Simulation summary

* NaFeBr4 in P-42c: r2SCAN+U+rVV10 energy above the hull (EAH) 74 meV/atom, mass density 3.16 g/cc